According to rev-vdW-DF2, the reaction Ta((CH3)3CN)(N(CH3)2)2(NH2)* → Ta((CH3)3CN)(HN(CH3)2)(N(CH3)2)(NH)* on N-terminated ε-TaN(10-11) (remark: this method missed its lab check) has a barrier height from the adsorbed reactant to the transition state of 0.84 eV. According to r2SCAN+rVV10//rev-vdW-DF2, the surface reaction CH$_4$_ads → CH$_3$_ads + H_ads on single-crystal Rh(111) (remark: the same calculation in rev-vdW-DF2 missed its lab check; the slab's lower magnetic state isn't used) has a barrier height from the adsorbed reactant to the transition state of 0.58 eV and an E$_a$,app (from the gas-phase reactant) of 0.37 eV.